| Compound | Space group | Method | Result |
|---|---|---|---|
| CdBeTe2 | I-42d | r2SCAN+rVV10 | K/μ 2.09; speed of longitudinal sound waves 3.85 km/s; transverse sound velocity 2.08 km/s; average sound velocity 2.32 km/s; Debye temperature (Θ$_{D}$) 228 K; lower limit of lattice thermal conductivity 0.49 W m-1 K-1 |
| CrSnS2 | Cm | r2SCAN+rVV10 | Cr–S nearest-neighbor distance 2.37 angstrom; Sn–S nearest-neighbor distance 2.63 angstrom |
| Ru$_{3}$PdGa$_{4}$ | Pmmm, No. 47 | r²SCAN | bulk modulus B 209 GPa |
| C$_{7}$H$_{11}$CuI$_{2}$N$_{2}$ | C2/m, No. 12 | r2SCAN+rVV10 | electron density-of-states effective mass 3.3 m0; effective density of states in the conduction band at 300 K 1.5e+20 cm⁻³; E$_{CB2}$ − E$_{CB1}$ 0.43 eV; effective mass (holes) 41 m0; density of states effective mass of holes 14 m0; valence-band effective DOS at 300 K 1.3e+21 cm⁻³ |
| Y$_{2}$TeO$_{6}$ | P2$_{1}$/c, No. 14 | HSE | calculated energy gap 5.46 eV |
| CaMgPt2P2 | Pmc21 | r²SCAN | ε$_{2}$^inter(0.5 eV) 2.9; ε$_{2}$^inter(0.75 eV) 3.0; ε$_{2}$^inter(1 eV) 6.1; ε$_{2}$^inter(1.25 eV) 7.0; ε$_{2}$^inter(1.5 eV) 8.2; ε$_{2}$^inter(2 eV) 20 |
| CaZn | Cmcm | r²SCAN | 44 component of the elastic stiffness tensor in Voigt notation 15.9 GPa; 55 component of the elastic stiffness tensor in Voigt notation 28.0 GPa; 66 component of the elastic stiffness tensor in Voigt notation 19.2 GPa |
| Ag2MgSbS4 | I-4 | r2SCAN+rVV10 | (ρλ)_max (worst transport axis) 225 ×10⁻¹⁶ Ω m²; current spin polarisation P -46 % |
| KHF2 | R-3m | r²SCAN | H–F nearest-neighbor distance 1.14 angstrom; K–F nearest-neighbor distance 2.66 angstrom |
| Ba4SbAsI2 | P2/m | r2SCAN+rVV10 | effective mass of electrons 0.43 m0 |
| KPuIrO$_{6}$ | Imma, No. 74 | r2SCAN+U | saturation magnetization 0.057 T; spin polarisation P(E$_{F}$) 52 % |
| BaPd$_{3}$H$_{6}$ | R3, No. 146 | r²SCAN | Pd–H nearest-neighbor distance 1.74 angstrom; Ba–H nearest-neighbor distance 2.68 angstrom |
| Pt$_{2}$SnBi$_{2}$ | P2$_{1}$/m, No. 11 | r2SCAN+rVV10 | Pt 5d orbital occupancy per atom 9.0; band center ε_5d − E$_{F}$ of occupied Pt states -3.60 eV; Sn 5s orbital occupancy per atom 1.6; band center ε_5s − E$_{F}$ of occupied Sn states -7.44 eV; Sn 5p orbital occupancy per atom 2.4; band center ε_5p − E$_{F}$ of occupied Sn states -3.68 eV |
| CsNaMoO$_{4}$·2H$_{2}$O | P2$_{1}$2$_{1}$2$_{1}$, No. 19 | r²SCAN | heat of formation -1.71 eV per atom |
| BaHfGeO5 | C2/c | r²SCAN | hydrostatic pressure coefficient of the energy gap 35.6 meV/GPa; calculated volume deformation potential of the band gap a$_{V}$ -4.01 eV; calculated logarithmic volume derivative of the minimum direct bandgap -3.36 eV; bulk modulus under hydrostatic loading 113 GPa |
| Y$_{2}$AsSe | P4/mmm, No. 123 | r²SCAN | CIE L* 52; CIELAB red-green coordinate a* -3; color parameter b* -9; chroma C* 10 |